DFT results

When a (100)-oriented surface of TlTiWO₅F [Ima2] is calculated with DFT-r2SCAN, the γ_surf is 0.72 J/m2.
We ran DFT-r2SCAN on a (101̄7)-oriented surface of Pd₆Te [R3̄m] and found that its γ_surf is 1.18 J/m2.
When a (100)-oriented surface of Ca₃Mo₂O₇ [Cmc2₁] is calculated with DFT-r2SCAN, the γ_surf is 0.90 J/m2.
When the (11-2) surface of TiV5C4 [C2/m] is calculated with DFT-PBEsol, the γ_surf is 2.31 J/m2.
When a (100)-oriented surface of WMoB [Fmmm] is calculated with DFT-r2SCAN, the γ_surf is 3.11 J/m2.
When a (111)-oriented surface of Fe₂MoAl [Fm3̄m] is calculated with DFT-r2SCAN, the γ_surf is 2.65 J/m2.
We ran r²SCAN+U on the (001) surface of SrMg24Zn4Ni3O32 [I4/mmm] and found that its γ_surf is 0.87 J/m2.
When the (100) surface of ScPd6Sn [Fm-3m] is calculated with DFT-r2SCAN, the γ_surf is 1.67 J/m2.
When the (11-2) surface of Co5Ga [C2/m] is calculated with DFT-r2SCAN, the γ_surf is 1.97 J/m2.
We ran DFT-r2SCAN on a (103)-oriented surface of CaPtAl₃ [I4mm] and found that its γ_surf is 1.23 J/m2.
When the (11-24) surface of LaScCu4 [P6/mmm] is calculated with DFT-r2SCAN, the γ_surf is 1.28 J/m2.
When a (012)-oriented surface of Sr₆Nb₂O₁₁ [P1] is calculated with DFT-r2SCAN, the γ_surf is 1.02 J/m2.
We ran DFT-r2SCAN on a (121)-oriented surface of MnGa₂ [P1̄] and found that its γ_surf is 0.90 J/m2.
When the (01-15) surface of ZnHfO3 [R-3c] is calculated with DFT-r2SCAN, the γ_surf is 1.41 J/m2.
When a (210)-oriented surface of Fe₈Co [I4/mmm] is calculated with DFT-r2SCAN, the γ_surf is 2.61 J/m2.
When a (110)-oriented surface of La₂TiPd₉ [P4/mmm] is calculated with DFT-r2SCAN, the γ_surf is 1.45 J/m2.
When the (011) surface of KCuSe4 [P212121] is calculated with r²SCAN+rVV10, the γ_surf is 0.30 J/m2.
We ran r²SCAN+rVV10 on a (100)-oriented surface of CaAs₂P [P1̄] and found that its γ_surf is 0.55 J/m2.
When the (100) surface of In2SbAs [P-4m2] is calculated with DFT-r2SCAN, the γ_surf is 0.48 J/m2.
We ran DFT-r2SCAN on a (011)-oriented surface of Al₂HfO₅ [Cmcm] and found that its γ_surf is 1.07 J/m2.
We ran r²SCAN+rVV10 on a (0001)-oriented surface of Zr₃Ta₂Ga₃ [P6₃/mcm] and found that its γ_surf is 2.55 J/m2.
We ran r²SCAN+rVV10 on a (010)-oriented surface of CoIn₂ [Fddd] and found that its γ_surf is 1.01 J/m2.
We ran DFT-r2SCAN on a (001)-oriented surface of monocalcium gallate [P2₁] and found that its γ_surf is 1.15 J/m2.
When a (101)-oriented surface of AgZn₂AlO₄ [I4̄2m] is calculated with DFT-r2SCAN, the γ_surf is 0.95 J/m2.
We ran DFT-r2SCAN on a (011̄5)-oriented surface of PbTiS₂ [R3̄m] and found that its γ_surf is 0.43 J/m2.
When a (0001)-oriented surface of Pt₂InSn₂ [P6₃/mmc] is calculated with DFT-r2SCAN, the γ_surf is 0.72 J/m2.
When a (221)-oriented surface of Zr₈C₃N₂ [C2/m] is calculated with r²SCAN+rVV10, the γ_surf is 2.03 J/m2.
We ran r²SCAN+rVV10 on a (001)-oriented surface of trinickel boride [Pnma] (spin-restricted) and found that its γ_surf is 2.90 J/m2.
We ran r²SCAN+rVV10 on a (100)-oriented surface of Na₂BSO₄F₃ [P1̄] and found that its γ_surf is 0.30 J/m2.
When a (203)-oriented surface of Mg₃Al₂Ge₃ [Pnma] is calculated with DFT-r2SCAN, the γ_surf is 0.79 J/m2.
We ran r²SCAN+rVV10 on a (001)-oriented surface of Rb₂InGe₄As₇ [Pmn2₁] and found that its γ_surf is 0.34 J/m2.
When a (015)-oriented surface of HfTa₂B₄ [Immm] is calculated with DFT-r2SCAN, the γ_surf is 3.31 J/m2.